{"compound": "Ge2SiSb3", "space_group": "C2/m, monoclinic", "system": "temperature: 300, mass of: Sb, mass: 74.9", "method": "Boltzmann equation in r2SCAN+D4, with Sb's mass set to 74.9", "mean lattice thermal conductivity at 300 K by the Boltzmann equation in r2SCAN, with one element's mass changed [W/(m K)]": 10.39, "lattice thermal conductivity in its best direction at 300 K by the Boltzmann equation in r2SCAN, with one element's mass changed [W/(m K)]": 19.41, "lattice thermal conductivity in its worst direction at 300 K by the Boltzmann equation in r2SCAN, with one element's mass changed [W/(m K)]": 2.35, "ratio of the best direction's lattice thermal conductivity to the worst's at 300 K by the Boltzmann equation in r2SCAN, with one element's mass changed": 8.28, "mean lattice thermal conductivity with one isotope of each element at 300 K by the Boltzmann equation in r2SCAN, with one element's mass changed [W/(m K)]": 10.80, "mean width of the phonons, as a share of their frequency, at 300 K by the Boltzmann equation in r2SCAN, with one element's mass changed [%]": 0.60}
{"compound": "pyrochlore Y2Pt2O7", "system": "temperature: 300, grain: 20, mass of: Pt, mass: 54.9", "method": "Boltzmann equation in r2SCAN, with Pt's mass set to 54.9", "mean lattice thermal conductivity at 300 K by the Boltzmann equation in r2SCAN, with one element's mass changed [W/(m K)]": 17.42, "lattice thermal conductivity in its best direction at 300 K by the Boltzmann equation in r2SCAN, with one element's mass changed [W/(m K)]": 17.42, "lattice thermal conductivity in its worst direction at 300 K by the Boltzmann equation in r2SCAN, with one element's mass changed [W/(m K)]": 17.42, "ratio of the best direction's lattice thermal conductivity to the worst's at 300 K by the Boltzmann equation in r2SCAN, with one element's mass changed": 1.00, "mean lattice thermal conductivity with one isotope of each element at 300 K by the Boltzmann equation in r2SCAN, with one element's mass changed [W/(m K)]": 17.47, "mean width of the phonons, as a share of their frequency, at 300 K by the Boltzmann equation in r2SCAN, with one element's mass changed [%]": 1.31}
{"compound": "Sr3Rh(CN)3", "space_group": "P63/m, hexagonal", "system": "temperature: 300, mass of: Rh, mass: 58.9", "method": "Boltzmann equation in r2SCAN, with Rh's mass set to 58.9", "mean lattice thermal conductivity at 300 K by the Boltzmann equation in r2SCAN, with one element's mass changed [W/(m K)]": 1.81, "lattice thermal conductivity in its best direction at 300 K by the Boltzmann equation in r2SCAN, with one element's mass changed [W/(m K)]": 2.55, "lattice thermal conductivity in its worst direction at 300 K by the Boltzmann equation in r2SCAN, with one element's mass changed [W/(m K)]": 1.43, "ratio of the best direction's lattice thermal conductivity to the worst's at 300 K by the Boltzmann equation in r2SCAN, with one element's mass changed": 1.78, "mean lattice thermal conductivity with one isotope of each element at 300 K by the Boltzmann equation in r2SCAN, with one element's mass changed [W/(m K)]": 1.81, "mean width of the phonons, as a share of their frequency, at 300 K by the Boltzmann equation in r2SCAN, with one element's mass changed [%]": 5.10}
{"compound": "ThOSe", "space_group": "P4/nmm, tetragonal", "system": "temperature: 300, mass of: Se, mass: 32.1", "method": "Boltzmann equation in r2SCAN, with Se's mass set to 32.1", "mean lattice thermal conductivity at 300 K by the Boltzmann equation in r2SCAN, with one element's mass changed [W/(m K)]": 8.11, "lattice thermal conductivity in its best direction at 300 K by the Boltzmann equation in r2SCAN, with one element's mass changed [W/(m K)]": 9.84, "lattice thermal conductivity in its worst direction at 300 K by the Boltzmann equation in r2SCAN, with one element's mass changed [W/(m K)]": 4.64, "ratio of the best direction's lattice thermal conductivity to the worst's at 300 K by the Boltzmann equation in r2SCAN, with one element's mass changed": 2.12, "mean lattice thermal conductivity with one isotope of each element at 300 K by the Boltzmann equation in r2SCAN, with one element's mass changed [W/(m K)]": 8.17, "mean width of the phonons, as a share of their frequency, at 300 K by the Boltzmann equation in r2SCAN, with one element's mass changed [%]": 1.43}
{"compound": "Tl2HgSnTe4", "space_group": "I-42m, tetragonal", "system": "temperature: 300, mass of: Tl, mass: 85.5", "method": "Boltzmann equation in r2SCAN+rVV10, with Tl's mass set to 85.5", "mean lattice thermal conductivity at 300 K by the Boltzmann equation in r2SCAN, with one element's mass changed [W/(m K)]": 0.39, "lattice thermal conductivity in its best direction at 300 K by the Boltzmann equation in r2SCAN, with one element's mass changed [W/(m K)]": 0.53, "lattice thermal conductivity in its worst direction at 300 K by the Boltzmann equation in r2SCAN, with one element's mass changed [W/(m K)]": 0.32, "ratio of the best direction's lattice thermal conductivity to the worst's at 300 K by the Boltzmann equation in r2SCAN, with one element's mass changed": 1.67, "mean lattice thermal conductivity with one isotope of each element at 300 K by the Boltzmann equation in r2SCAN, with one element's mass changed [W/(m K)]": 0.39, "mean width of the phonons, as a share of their frequency, at 300 K by the Boltzmann equation in r2SCAN, with one element's mass changed [%]": 7.42}
{"compound": "Mg2SnGeP4", "space_group": "I-4, tetragonal", "system": "temperature: 300, mass of: Mg, mass: 112.4", "method": "Boltzmann equation in r2SCAN, with Mg's mass set to 112.4", "mean lattice thermal conductivity at 300 K by the Boltzmann equation in r2SCAN, with one element's mass changed [W/(m K)]": 18.89, "lattice thermal conductivity in its best direction at 300 K by the Boltzmann equation in r2SCAN, with one element's mass changed [W/(m K)]": 18.92, "lattice thermal conductivity in its worst direction at 300 K by the Boltzmann equation in r2SCAN, with one element's mass changed [W/(m K)]": 18.87, "ratio of the best direction's lattice thermal conductivity to the worst's at 300 K by the Boltzmann equation in r2SCAN, with one element's mass changed": 1.00, "mean lattice thermal conductivity with one isotope of each element at 300 K by the Boltzmann equation in r2SCAN, with one element's mass changed [W/(m K)]": 20.98, "mean width of the phonons, as a share of their frequency, at 300 K by the Boltzmann equation in r2SCAN, with one element's mass changed [%]": 0.61}
{"compound": "HgBe2Te3", "space_group": "Cc", "system": "temperature: 300, mass of: Hg, mass: 112.4", "method": "Boltzmann equation in r2SCAN, with Hg's mass set to 112.4", "mean lattice thermal conductivity at 300 K by the Boltzmann equation in r2SCAN, with one element's mass changed [W/(m K)]": 4.15, "lattice thermal conductivity in its best direction at 300 K by the Boltzmann equation in r2SCAN, with one element's mass changed [W/(m K)]": 4.36, "lattice thermal conductivity in its worst direction at 300 K by the Boltzmann equation in r2SCAN, with one element's mass changed [W/(m K)]": 3.97, "ratio of the best direction's lattice thermal conductivity to the worst's at 300 K by the Boltzmann equation in r2SCAN, with one element's mass changed": 1.10, "mean lattice thermal conductivity with one isotope of each element at 300 K by the Boltzmann equation in r2SCAN, with one element's mass changed [W/(m K)]": 4.21, "mean width of the phonons, as a share of their frequency, at 300 K by the Boltzmann equation in r2SCAN, with one element's mass changed [%]": 1.20}
{"compound": "Li8TiS6", "space_group": "P63cm, hexagonal", "system": "temperature: 300, mass of: Li, mass: 23.0", "method": "Boltzmann equation in r2SCAN, with Li's mass set to 23", "mean lattice thermal conductivity at 300 K by the Boltzmann equation in r2SCAN, with one element's mass changed [W/(m K)]": 2.34, "lattice thermal conductivity in its best direction at 300 K by the Boltzmann equation in r2SCAN, with one element's mass changed [W/(m K)]": 2.34, "lattice thermal conductivity in its worst direction at 300 K by the Boltzmann equation in r2SCAN, with one element's mass changed [W/(m K)]": 2.34, "ratio of the best direction's lattice thermal conductivity to the worst's at 300 K by the Boltzmann equation in r2SCAN, with one element's mass changed": 1.00, "mean lattice thermal conductivity with one isotope of each element at 300 K by the Boltzmann equation in r2SCAN, with one element's mass changed [W/(m K)]": 2.39, "mean width of the phonons, as a share of their frequency, at 300 K by the Boltzmann equation in r2SCAN, with one element's mass changed [%]": 2.84}
{"compound": "alpha-SrSiO3", "space_group": "C2/c", "system": "temperature: 300, mass of: Sr, mass: 19.0", "method": "Boltzmann equation in r2SCAN, with Sr's mass set to 19", "mean lattice thermal conductivity at 300 K by the Boltzmann equation in r2SCAN, with one element's mass changed [W/(m K)]": 3.95, "lattice thermal conductivity in its best direction at 300 K by the Boltzmann equation in r2SCAN, with one element's mass changed [W/(m K)]": 4.76, "lattice thermal conductivity in its worst direction at 300 K by the Boltzmann equation in r2SCAN, with one element's mass changed [W/(m K)]": 3.53, "ratio of the best direction's lattice thermal conductivity to the worst's at 300 K by the Boltzmann equation in r2SCAN, with one element's mass changed": 1.35, "mean lattice thermal conductivity with one isotope of each element at 300 K by the Boltzmann equation in r2SCAN, with one element's mass changed [W/(m K)]": 3.96, "mean width of the phonons, as a share of their frequency, at 300 K by the Boltzmann equation in r2SCAN, with one element's mass changed [%]": 3.12}
{"compound": "Ba2ThSe4", "space_group": "Pbam, orthorhombic", "system": "temperature: 300, mass of: Se, mass: 127.6", "method": "Boltzmann equation in r2SCAN+rVV10, with Se's mass set to 127.6", "mean lattice thermal conductivity at 300 K by the Boltzmann equation in r2SCAN, with one element's mass changed [W/(m K)]": 2.25, "lattice thermal conductivity in its best direction at 300 K by the Boltzmann equation in r2SCAN, with one element's mass changed [W/(m K)]": 3.29, "lattice thermal conductivity in its worst direction at 300 K by the Boltzmann equation in r2SCAN, with one element's mass changed [W/(m K)]": 1.50, "ratio of the best direction's lattice thermal conductivity to the worst's at 300 K by the Boltzmann equation in r2SCAN, with one element's mass changed": 2.20, "mean lattice thermal conductivity with one isotope of each element at 300 K by the Boltzmann equation in r2SCAN, with one element's mass changed [W/(m K)]": 2.29, "mean width of the phonons, as a share of their frequency, at 300 K by the Boltzmann equation in r2SCAN, with one element's mass changed [%]": 1.31}
{"compound": "Mg3HgTe4", "space_group": "P-43m, cubic", "system": "temperature: 300, mass of: Hg, mass: 24.3", "method": "Boltzmann equation in r2SCAN+rVV10, with Hg's mass set to 24.3", "mean lattice thermal conductivity at 300 K by the Boltzmann equation in r2SCAN, with one element's mass changed [W/(m K)]": 5.55, "lattice thermal conductivity in its best direction at 300 K by the Boltzmann equation in r2SCAN, with one element's mass changed [W/(m K)]": 5.55, "lattice thermal conductivity in its worst direction at 300 K by the Boltzmann equation in r2SCAN, with one element's mass changed [W/(m K)]": 5.55, "ratio of the best direction's lattice thermal conductivity to the worst's at 300 K by the Boltzmann equation in r2SCAN, with one element's mass changed": 1.00, "mean lattice thermal conductivity with one isotope of each element at 300 K by the Boltzmann equation in r2SCAN, with one element's mass changed [W/(m K)]": 5.65, "mean width of the phonons, as a share of their frequency, at 300 K by the Boltzmann equation in r2SCAN, with one element's mass changed [%]": 2.30}
{"compound": "MgSO3", "space_group": "R-3, rhombohedral", "system": "temperature: 300, mass of: S, mass: 79.0", "method": "Boltzmann equation in r2SCAN, with S's mass set to 79", "mean lattice thermal conductivity at 300 K by the Boltzmann equation in r2SCAN, with one element's mass changed [W/(m K)]": 4.10, "lattice thermal conductivity in its best direction at 300 K by the Boltzmann equation in r2SCAN, with one element's mass changed [W/(m K)]": 4.75, "lattice thermal conductivity in its worst direction at 300 K by the Boltzmann equation in r2SCAN, with one element's mass changed [W/(m K)]": 3.78, "ratio of the best direction's lattice thermal conductivity to the worst's at 300 K by the Boltzmann equation in r2SCAN, with one element's mass changed": 1.26, "mean lattice thermal conductivity with one isotope of each element at 300 K by the Boltzmann equation in r2SCAN, with one element's mass changed [W/(m K)]": 4.12, "mean width of the phonons, as a share of their frequency, at 300 K by the Boltzmann equation in r2SCAN, with one element's mass changed [%]": 2.23}